Rb2LiTbCl6 (space group Fm-3m, #225)
functional: a search for hops corrected in HSE06 (with a learned potential, which alone relaxed some or all structures)
remark: here with no correction for the supercell's size
migration barrier for Cl by vacancies along the easiest path, by HSE06: 0.559 eV

K4CdCl6 (space group R-3c)
functional: a search for hops corrected in HSE06 (with a learned potential, which alone relaxed some or all structures)
migration barrier for Cl by vacancies along the easiest path, by HSE06: 0.317 eV